Simulation summary

DFT-PBEsol gives orthorhombic TaHf2NbC4 (Pmmm, no. 47) (remark: without LO-TO splitting) a highest-frequency Γ mode without LO–TO splitting of 691 cm-1.
PET-OMAD-S (machine-learned potential) gives Tl5AlBi6 (I4/mmm) (remark: without LO-TO splitting) a highest-frequency Γ mode without LO–TO splitting of 113 cm-1.